Crystal, System, Functional, Remark, Initial-state Ga 1s binding-energy shift (relative to its element's mean in the defect-free film) [eV], Initial-state Ga 1s binding-energy shift (relative to the same atom without the defect) [eV]
"In-Ga-Zn oxide (amorphous, 1:3:6 metal atomic ratio)", "Ga atom (bonded to 4 O; 2.92 Å from the defect) at an O vacancy holding one H (charge -1; as H on metal; the missing O was bonded to 1 In, 1 Ga and 2 Zn; nearest metals Zn at 1.6 Å, Zn at 1.8 Å, Ga at 2.2 Å, In at 2.3 Å and Zn at 2.6 Å)", r2SCAN meta-GGA, "not checked against measurements; a learned potential made the glass; it may ionize in a larger cell; metals trap two of the electrons, and in HSE06 such forms are almost never as stable as charge +1; without the cell's charged background, about 0.2 eV higher per unit of positive charge; with the core hole its sign may differ", 0.02, -0.09
"In-Ga-Zn oxide (amorphous, 1:1:2 metal atomic ratio)", "Ga atom (with a share of the trapped electrons; neighbours O at 1.82, 1.87 and 1.91 Å; nearest metal Ga at 2.54 Å; 1.75 Å from the defect) at an O vacancy (charge 0; the missing O was bonded to 2 Ga and 1 Zn; nearest metals Ga at 1.5 Å, Ga at 1.7 Å, Zn at 2.0 Å, Zn at 3.5 Å and Ga at 3.6 Å)", r2SCAN meta-GGA, not checked against measurements; a learned potential made the glass; with the core hole its sign may differ, 0.09, 0.35
"In-Ga-Zn oxide (amorphous, 2:1:3 metal atomic ratio)", "Ga atom (bonded to 4 O; 3.53 Å from the defect) at an O vacancy (charge +2; the missing O was bonded to 1 Ga and 3 Zn; nearest metals Zn at 2.3 Å, Zn at 2.4 Å, Zn at 2.6 Å, Ga at 3.0 Å and Zn at 3.4 Å)", r2SCAN meta-GGA, "not checked against measurements; a learned potential made the glass; without the cell's charged background, about 0.2 eV higher per unit of positive charge; with the core hole its sign may differ", -0.23, -0.03
"In-Ga-Zn oxide (amorphous, 1:4:1 metal atomic ratio)", "Ga atom (bonded to 5 O; 3.58 Å from the defect) at an O vacancy with one H 2.6 Å away (charge -1; as H on metal; the missing O was bonded to 1 In and 2 Ga; the metals nearest to the vacant site are Ga at 1.4 Å, In at 1.9 Å, Ga at 2.1 Å, Zn at 3.1 Å and Ga at 3.4 Å)", r2SCAN meta-GGA, "not checked against measurements; a learned potential made the glass; metals trap two of the electrons, and in HSE06 such forms are almost never as stable as charge +1; without the cell's charged background, about 0.2 eV higher per unit of positive charge; with the core hole its sign may differ", 0.00, -0.06
amorphous form of Ga₂O₃, "Ga atom (bonded to 4 O; to 5 O without the defect; 2.29 Å from the defect) at an O vacancy (charge +2; the missing O was bonded to 4 Ga; nearest metals Ga at 2.1 Å, Ga at 2.2 Å, Ga at 2.3 Å, Ga at 2.5 Å and Ga at 3.4 Å)", r2SCAN meta-GGA, "not checked against measurements; a learned potential made the glass; without the cell's charged background, about 0.2 eV higher per unit of positive charge; with the core hole its sign may differ", 0.63, 0.60
non-crystalline Ga-Zn oxide of metal composition Ga:Zn = 2:1, "Ga atom (bonded to 4 O; 3.17 Å from the defect) at interstitial H (charge -1; as a hydroxyl; nearest metals Ga at 2.4 Å, Zn at 2.7 Å, Ga at 2.7 Å, Ga at 3.0 Å and Zn at 3.1 Å)", r2SCAN meta-GGA, "not checked against measurements; a learned potential made the glass; metals trap two of the electrons; without the cell's charged background, about 0.2 eV higher per unit of positive charge; with the core hole its sign may differ", 0.54, 0.17
amorphous In-Ga oxide (In:Ga = 1:2), "Ga atom (neighbours O at 1.80, 1.92 and 1.93 Å; H at 1.53 Å; nearest metal Ga at 2.89 Å; 1.53 Å from the defect) at an O vacancy holding two H (charge +2; as one H on metal and a hydroxyl; the missing O was bonded to 2 In and 1 Ga; nearest metals Ga at 1.9 Å, In at 2.3 Å, In at 2.4 Å, In at 3.4 Å and Ga at 3.5 Å)", r2SCAN meta-GGA, "not checked against measurements; a learned potential made the glass; includes a lasting rearrangement of the glass; without the cell's charged background, about 0.2 eV higher per unit of positive charge; with the core hole its sign may differ", 0.12, -0.08
"In-Ga-Zn oxide (amorphous, 10:1:1 metal atomic ratio)", "Ga atom (neighbours O at 1.85, 1.86, 2.06 and 2.11 Å; H at 1.62 Å; nearest metal In at 3.07 Å; 1.62 Å from the defect) at an O vacancy holding two H (charge 0; as two H on metals; the missing O was bonded to 3 In and 1 Ga; nearest metals Ga at 1.8 Å, In at 2.3 Å, In at 2.4 Å, In at 2.5 Å and In at 3.6 Å)", r2SCAN meta-GGA, not checked against measurements; a learned potential made the glass; includes a lasting rearrangement of the glass; with the core hole its sign may differ, 0.20, 0.17
a-InGaZnO₄ (cooling rate 3 K/ps), "Ga atom (bonded to 4 O; 3.57 Å from the defect) at an O vacancy with one H 3.6 Å away (charge -1; as H on metal; the missing O was bonded to 2 In and 1 Zn; the metals nearest to the vacant site are Zn at 1.4 Å, Ga at 1.5 Å, In at 2.4 Å, Zn at 2.9 Å and Zn at 3.5 Å)", r2SCAN meta-GGA, "not checked against measurements; a learned potential made the glass; metals trap two of the electrons, and in HSE06 such forms are almost never as stable as charge +1; without the cell's charged background, about 0.2 eV higher per unit of positive charge; with the core hole its sign may differ", 0.38, 0.15
non-crystalline In-Ga oxide of metal composition In:Ga = 1:5, "Ga atom (bonded to 5 O; 4.00 Å from the defect) at interstitial H (charge -1; as H on metal; nearest metals Ga at 1.6 Å, Ga at 2.1 Å, In at 2.9 Å, Ga at 3.0 Å and Ga at 3.0 Å)", r2SCAN meta-GGA, "not checked against measurements; a learned potential made the glass; usually not the lowest form at this charge; without the cell's charged background, about 0.2 eV higher per unit of positive charge; with the core hole its sign may differ", -0.02, -0.10
"In-Ga-Zn oxide (amorphous, 1:1:4 metal atomic ratio)", "Ga atom (bonded to 4 O; 3.67 Å from the defect) at an O vacancy holding two H (charge 0; as two H on metals; the missing O was bonded to 2 In and 2 Zn; nearest metals In at 2.0 Å, Zn at 2.1 Å, Zn at 2.2 Å, In at 2.9 Å and Ga at 3.1 Å)", r2SCAN meta-GGA, not checked against measurements; a learned potential made the glass; with the core hole its sign may differ, 0.04, -0.14
amorphous Ga-Zn oxide (Ga:Zn = 1:5), "Ga atom (bonded to 5 O; to 4 O without the defect; 3.79 Å from the defect) at an O vacancy holding one H (charge +1; as H on metal; the missing O was bonded to 1 Ga and 3 Zn; nearest metals Ga at 1.8 Å, Zn at 2.0 Å, Zn at 2.5 Å, Zn at 2.7 Å and Ga at 3.2 Å)", r2SCAN meta-GGA, "not checked against measurements; a learned potential made the glass; without the cell's charged background, about 0.2 eV higher per unit of positive charge; with the core hole its sign may differ", 0.25, 0.15
"In-Ga-Zn oxide (amorphous, 3:2:1 metal atomic ratio)", "Ga atom (bonded to 4 O; 3.39 Å from the defect) at an O vacancy holding one H (charge -1; as H on metal; the missing O was bonded to 2 In and 1 Ga; nearest metals In at 1.9 Å, In at 2.1 Å, Ga at 2.4 Å, Ga at 3.3 Å and Ga at 3.4 Å)", r2SCAN meta-GGA, "not checked against measurements; a learned potential made the glass; it may ionize in a larger cell; metals trap two of the electrons, and in HSE06 such forms are almost never as stable as charge +1; without the cell's charged background, about 0.2 eV higher per unit of positive charge; with the core hole its sign may differ", -0.14, -0.05
"In-Ga-Zn oxide (amorphous, 2:3:1 metal atomic ratio)", "Ga atom (bonded to 5 O; 2.88 Å from the defect) at an O vacancy holding two H (charge +2; as one H on metal and a hydroxyl; the missing O was bonded to 1 In and 2 Ga; nearest metals Ga at 1.8 Å, In at 2.2 Å, Ga at 2.5 Å, Ga at 3.4 Å and Ga at 3.8 Å)", r2SCAN meta-GGA, "not checked against measurements; a learned potential made the glass; without the cell's charged background, about 0.2 eV higher per unit of positive charge; with the core hole its sign may differ", 0.09, 0.20
"In-Ga-Zn oxide (amorphous, 1:2:1 metal atomic ratio)", "Ga atom (bonded to 4 O; to 5 O without the defect; 3.73 Å from the defect) at interstitial H (charge -1; as a hydroxyl; nearest metals Zn at 2.5 Å, Ga at 2.5 Å, Ga at 2.6 Å, Zn at 2.9 Å and Ga at 3.1 Å)", r2SCAN meta-GGA, "not checked against measurements; a learned potential made the glass; it may ionize in a larger cell; metals trap two of the electrons, and in HSE06 such forms are almost never as stable as charge +1; includes a lasting rearrangement of the glass; without the cell's charged background, about 0.2 eV higher per unit of positive charge; with the core hole its sign may differ", 0.15, -0.12
"In-Ga-Zn oxide (amorphous, 4:1:1 metal atomic ratio)", "Ga atom (bonded to 4 O; 2.85 Å from the defect) at interstitial H (charge +1; as a hydroxyl; nearest metals In at 2.4 Å, In at 2.6 Å, In at 2.7 Å, Ga at 2.8 Å and Ga at 2.8 Å)", r2SCAN meta-GGA, "not checked against measurements; a learned potential made the glass; includes a lasting rearrangement of the glass; without the cell's charged background, about 0.2 eV higher per unit of positive charge; with the core hole its sign may differ", -0.10, -0.33
non-crystalline Ga-Zn oxide of metal composition Ga:Zn = 1:2, "Ga atom (bonded to 4 O; 3.88 Å from the defect) at interstitial H (charge -1; as a hydroxyl; nearest metals Ga at 2.3 Å, Ga at 2.5 Å, Ga at 2.5 Å, Zn at 3.0 Å and Zn at 3.5 Å)", r2SCAN meta-GGA, "not checked against measurements; a learned potential made the glass; metals trap two of the electrons, and in HSE06 such forms are almost never as stable as charge +1; without the cell's charged background, about 0.2 eV higher per unit of positive charge; with the core hole its sign may differ", 0.34, 0.25
non-crystalline In-Ga oxide of metal composition In:Ga = 2:1, "Ga atom (with a share of the trapped electrons; neighbours O at 1.87, 1.92 and 1.92 Å; nearest metal In at 2.72 Å; 1.68 Å from the defect) at an O vacancy (charge 0; the missing O was bonded to 2 In and 1 Ga; nearest metals Ga at 1.7 Å, In at 1.9 Å, In at 2.4 Å, In at 3.0 Å and Ga at 3.1 Å)", r2SCAN meta-GGA, not checked against measurements; a learned potential made the glass; with the core hole its sign may differ, 0.14, 0.10
amorphous Ga-Zn oxide (Ga:Zn = 5:1), "Ga atom (bonded to 4 O; 3.16 Å from the defect) at an O vacancy (charge 0; the missing O was bonded to 3 Ga; nearest metals Ga at 1.5 Å, Ga at 1.5 Å, Ga at 2.0 Å, Ga at 3.2 Å and Zn at 3.3 Å)", r2SCAN meta-GGA, not checked against measurements; a learned potential made the glass; with the core hole its sign may differ, -0.04, -0.27
amorphous Ga-Zn oxide (Ga:Zn = 1:1), "Ga atom (bonded to 6 O; 3.93 Å from the defect) at an O vacancy with one H 2.5 Å away (charge -1; as H on metal; the missing O was bonded to 1 Ga and 2 Zn; the metals nearest to the vacant site are Ga at 1.6 Å, Zn at 1.7 Å, Zn at 2.2 Å, Ga at 2.9 Å and Ga at 3.3 Å)", r2SCAN meta-GGA, "not checked against measurements; a learned potential made the glass; metals trap two of the electrons; without the cell's charged background, about 0.2 eV higher per unit of positive charge; with the core hole its sign may differ", -0.06, -0.10
non-crystalline In-Ga oxide of metal composition In:Ga = 1:1, "Ga atom (bonded to 4 O; to 5 O without the defect; 2.04 Å from the defect) at an O vacancy (charge 0; the missing O was bonded to 2 In and 2 Ga; nearest metals In at 2.0 Å, Ga at 2.0 Å, Ga at 2.4 Å, In at 2.9 Å and In at 3.4 Å)", r2SCAN meta-GGA, not checked against measurements; a learned potential made the glass; with the core hole its sign may differ, 0.65, 0.56
amorphous In-Ga-Zn oxide (In:Ga:Zn = 2:1:1), "Ga atom (bonded to 5 O; 3.51 Å from the defect) at interstitial H (charge -1; as H on metal; nearest metals In at 1.8 Å, In at 1.9 Å, Zn at 2.7 Å, Zn at 3.0 Å and In at 3.2 Å)", r2SCAN meta-GGA, "not checked against measurements; a learned potential made the glass; usually not the lowest form at this charge; without the cell's charged background, about 0.2 eV higher per unit of positive charge; with the core hole its sign may differ", -0.36, -0.06
"In-Ga-Zn oxide (amorphous, 2:1:2 metal atomic ratio)", "Ga atom (bonded to 4 O; 3.82 Å from the defect) at interstitial H (charge -1; as a hydroxyl; nearest metals Zn at 2.4 Å, In at 2.5 Å, Zn at 2.7 Å, In at 2.9 Å and In at 3.0 Å)", r2SCAN meta-GGA, "not checked against measurements; a learned potential made the glass; it may ionize in a larger cell; metals trap two of the electrons, and in HSE06 such forms are almost never as stable as charge +1; without the cell's charged background, about 0.2 eV higher per unit of positive charge; with the core hole its sign may differ", -0.27, -0.37
"In-Ga-Zn oxide (amorphous, 3:1:1 metal atomic ratio)", "Ga atom (bonded to 4 O; 1.80 Å from the defect) at an O vacancy (charge +2; the missing O was bonded to 2 In and 1 Ga; nearest metals Ga at 1.8 Å, In at 2.0 Å, In at 2.5 Å, In at 3.4 Å and Zn at 3.5 Å)", r2SCAN meta-GGA, "not checked against measurements; a learned potential made the glass; includes a lasting rearrangement of the glass; without the cell's charged background, about 0.2 eV higher per unit of positive charge; with the core hole its sign may differ", 0.55, 0.37